Simulation summary

## CoPdNi2Si4 (cobalt palladium nickel silicide) (#6), +3% biaxial strain in the (001) plane
r2SCAN meta-GGA results
volume per atom: 12.9 A^3/atom

## CaPt3B (calcium platinum boride) (#99)
AM05 results
volume per atom: 15.4 A^3/atom

## MgScSi6 (magnesium scandium silicide) (#123)
HSE06 hybrid DFT results
remark: doubtful: it includes the strain energy of another functional's geometry
formation energy per atom: 0.11 eV atom⁻¹

## Ag2MgSe3SiTe (#1)
GGA-PBEsol results
volume per atom: 25.8 A^3/atom

## LaCrH6 (lanthanum chromium hydride) (#166)
r²SCANh results
volume per atom: 9.6 A^3/atom

## ordered W0.5Mo0.5Te2 (#38)
rev-vdW-DF2 results
calculated band gap Eg: 0.88 eV

## hexagonal close-packed Ta
optB88-vdW results
remark: doubtful
lowest q = 0 optical phonon frequency ν_opt (minus sign if imaginary): -64.03 cm⁻¹

## Ca2BiTaO6 (Amm2)
GGA-PBEsol results
volume per atom: 20.9 A^3/atom

## SrOsF6 (strontium osmium fluoride) (#166), on the lattice of BaOsF6
GGA-PBEsol results
⟨dNN⟩: 2.059 Å
average distance from the Sr site to its 12 nearest neighbors: 2.813 Å

## Ga5Al2Sb7 (I-4m2), -2.4% uniaxial strain along [001]
PET-MAD-S 1.6+D3(BJ) (machine-learned potential) results
volume per atom: 28.4 A^3/atom

## GaAl5As6 (gallium aluminum arsenide) (#25), +2.4% biaxial strain in the (001) plane
PET-OMAD-S (machine-learned potential) results
volume per atom: 23.4 A^3/atom

## KLiZn3O4 (potassium lithium zinc oxide) (#8), +1.5% biaxial strain in the (001) plane, other dimensions held
SG4 results
hole conductivity effective mass (directional harmonic mean): 1.064 m_0